Formula & Symmetry & System & Method & Calculated energy gap [eV] \\
\hline
Ge$_{4}$Si$_{3}$C(11$\bar{2}$0) slab & P3m1 & 7.6 Å slab & PBE & 0.3 \\